Computed values

gas-phase ligand-exchange TS for MoO2F2 + SiH2I2 → MoO2FI + SiH2FI, S = 0 pathway
functional: ωB97X-D3(BJ)
Mo···F separation in the bond undergoing cleavage: 2.22 Å
Mo-F Mayer bond order (breaking bond): 0.24
Si···I separation in the bond undergoing cleavage: 2.70 Å
Si-I Mayer bond order (breaking bond): 0.61
forming Mo–I bond length: 2.70 Å
Mayer bond order between the bond-forming Mo and I atoms: 0.82